First-principles data

| compound | symmetry | experiment | functional | remark | result |
|---|---|---|---|---|---|
| Al8 Ir2 Zn1 | C2/m | - | DFT (r2SCAN) | - | 11 component of the elastic stiffness tensor in Voigt notation 249 GPa; 12 component of the elastic stiffness tensor in Voigt notation 92.8 GPa; 13 component of the elastic stiffness tensor in Voigt notation 86.2 GPa; 22 component of the elastic stiffness tensor in Voigt notation 182 GPa; 23 component of the elastic stiffness tensor in Voigt notation 90.1 GPa; 33 component of the elastic stiffness tensor in Voigt notation 258 GPa |
| As1 I3 | P-31m | As1 I3 (R-3): band gap 2.54 eV (single crystal, linear extrapolation to 0 K) | hybrid DFT (HSE06) | - | calculated E_gap 2.52 eV |
| Fe2 Ni5 | C2/c | - | DFT (r2SCAN) | - | 44 component of the elastic stiffness tensor in Voigt notation 65.4 GPa; 55 component of the elastic stiffness tensor in Voigt notation 107 GPa; 66 component of the elastic stiffness tensor in Voigt notation 75.6 GPa; 15 component of the elastic stiffness tensor in Voigt notation 24.0 GPa; 25 component of the elastic stiffness tensor in Voigt notation -18.5 GPa; 35 component of the elastic stiffness tensor in Voigt notation 14.2 GPa |
| Ag3Al5 | Cm | - | DFT (r2SCAN) | metallic, and in good metals electrons carry most of the heat | Wiedemann–Franz electronic thermal conductivity at 300 K 100 W/mK; B/G ratio 2.36; longitudinal wave velocity 5.21 km s⁻¹; shear-wave speed cs 2.71 km s⁻¹; vm 3.03 km s⁻¹; TD 356 K; theoretical minimum κL 0.92 W/mK |
| Ba1 Ga1 Si1 | P6_3/mmc | - | DFT (r2SCAN) | metallic, and in good metals electrons carry most of the heat | B/G ratio 1.24; longitudinal wave velocity 4.79 km s⁻¹; shear-wave speed cs 2.99 km s⁻¹; vm 3.29 km s⁻¹; TD 328 K; theoretical minimum κL 0.67 W/mK |
| Ca1 Ir1 P2 Rh1 | C2/m | - | DFT (r2SCAN) | - | color coordinate L* 70; CIE a* 0.00; yellowness (b*) -3; CIE 1976 a,b chroma 3 |
| Ag1 Sc2 Zr1 | P4/mmm | - | DFT (r2SCAN) | - | average partial charge on scandium by Bader partitioning 1.24 e; average partial charge on zirconium by Bader partitioning -1.03 e; average partial charge on silver by Bader partitioning -1.45 e |
| Ga3 Hf1 Ru4 | Pmmm | - | DFT (r2SCAN) | - | interband contribution to ε2 at 0.5 eV 40; interband contribution to ε2 at 0.75 eV 30; interband contribution to ε2 at 1 eV 20; interband contribution to ε2 at 1.25 eV 16; interband contribution to ε2 at 1.5 eV 12; interband contribution to ε2 at 2 eV 10 |